Calculated properties

MACE-MPA-0 (machine-learned potential) run on rhombohedral ordered Hg0.25Cd0.75Se0.5Te0.5 in R3m finished: ΔEf = -0.5 eV atom⁻¹
PBEsol run on rhombohedral Ta2VFe3 in R-3m finished: ΔEf = -0.3 eV atom⁻¹
PBEsol run on hexagonal Mo4GeC2P in P-6m2 finished: ΔEf = -0.2 eV atom⁻¹
LAK run on tetragonal KCeRu2O6 in P4/mmm (remark: doubtful: it includes the strain energy of another functional's geometry) finished: ΔEf = -2.0 eV atom⁻¹
vdW-DF-cx run on Pt2Ag in I4/mmm finished: ΔEf = 0.0 eV atom⁻¹
r²SCAN run on orthorhombic Ti2PdNiGa4 in Amm2 finished: ΔEf = -0.5 eV atom⁻¹
r²SCAN run on monoclinic LaSc3As4Se4 in Pm finished: ΔEf = -1.4 eV atom⁻¹
r2SCAN+D3(BJ) run on tetragonal Hf4O4TeS3 in I4mm finished: ΔEf = -2.7 eV atom⁻¹
LDA run on TiTaFeIr in F-43m finished: ΔEf = -0.5 eV atom⁻¹
vdW-DF2 run on monoclinic TiWO4 in C2/m (remark: doubtful: it includes the strain energy of another functional's geometry) finished: ΔEf = -2.6 eV atom⁻¹
BEEF-vdW run on tetragonal AgIn3As2S2 in P-4m2 finished: ΔEf = -0.3 eV atom⁻¹
r2SCAN+D3(BJ) run on monoclinic C12H14N2O2S4 in P2_1/c finished: ΔEf = -0.2 eV atom⁻¹
MS-B86bl run on triclinic C23H12F3NO6Se4 in P-1 (remark: doubtful: it includes the strain energy of another functional's geometry) finished: ΔEf = -0.2 eV atom⁻¹
rMS-RPBEl run on tetragonal ScRuAl5 in P4/mmm finished: ΔEf = -0.5 eV atom⁻¹
HSE06 run on Co3PdNi4 in Cm (remark: doubtful: it includes the strain energy of another functional's geometry) finished: ΔEf = -0.1 eV atom⁻¹
LAK run on tetragonal Ta2Ru4NiPt in P4/mmm (remark: doubtful: it includes the strain energy of another functional's geometry) finished: ΔEf = -0.4 eV atom⁻¹
LDA run on Mg2Cd2ZnTe5 in Cm (remark: doubtful: it includes the strain energy of another functional's geometry) finished: ΔEf = -0.5 eV atom⁻¹
r2SCAN+D3(BJ)+SOC run on Zr6SiSb2 in P-62m finished: ΔEf = -0.9 eV atom⁻¹
r²SCAN run on triclinic CsPH in P1 finished: ΔEf = -0.4 eV atom⁻¹
PBEsol run on orthorhombic Li2MgI4 in Cmmm finished: ΔEf = -1.3 eV atom⁻¹
SevenNet-l3i5 (machine-learned potential) run on MnNi3Al2 in P-3m1 finished: ΔEf = -0.5 eV atom⁻¹
HSE06 run on monoclinic LiScNbCoCu2Al3 in Pm finished: ΔEf = -0.2 eV atom⁻¹
PBEsol run on Zr2Au4Zn3 in C2/m finished: ΔEf = -0.4 eV atom⁻¹
r²SCAN run on orthorhombic YHfPt6 in Cmmm, ordered variant in Cmmm finished: ΔEf = -1.1 eV atom⁻¹
SG4 run on Y2Ir6Al in C2/m finished: ΔEf = -0.5 eV atom⁻¹
SCAN run on orthorhombic AgAuAl in Amm2 (remark: doubtful: it includes the strain energy of another functional's geometry) finished: ΔEf = -0.3 eV atom⁻¹
SCAN+rVV10 run on monoclinic Cs2PbF2Br4 in C2/m (remark: doubtful: it includes the strain energy of another functional's geometry) finished: ΔEf = -1.8 eV atom⁻¹
r2SCAN+rVV10 run on cubic AuSnBi in F-43m finished: ΔEf = 0.0 eV atom⁻¹
r2SCAN+rVV10 run on monoclinic IrPd2NiSi4 in Pm (remark: doubtful: it includes the strain energy of another functional's geometry) finished: ΔEf = -0.6 eV atom⁻¹
PET-OMAD-S (machine-learned potential) run on triclinic Zr3GeP in P-1 finished: ΔEf = -0.9 eV atom⁻¹
PET-OMat-S (machine-learned potential) run on Sc4FePt in P4/mmm finished: ΔEf = -0.4 eV atom⁻¹
r2SCAN+SOC run on tetragonal HfTiNbGe in P4mm finished: ΔEf = -0.4 eV atom⁻¹